[r²SCAN+rVV10] OsSbTe (P-1, triclinic), without spin polarization: formation enthalpy = -0.08 eV per atom